According to r2SCAN+rVV10, the etch step (*O)3Si(OH) + HF(g) + HF(g) → (*O)3SiF + HF(g) + H2O(g) (HF replacing OH, with a second HF as the proton's relay) on amorphous SiO<sub>2</sub> with 1.4 × 10¹⁴ free OH groups/cm² (at the Si atom initially coordinated to four O atoms at 1.62, 1.64, 1.64 and 1.66 Å, breaking the 1.62 Å bond, 1.45 nm² supercell) (remark: one patch of a glass that a learned potential made; one site of one small amorphous model; the surface is metastable, as it has a lower form) has a zero-point correction to the co-adsorption energy of both molecules before reaction of 0.18 eV.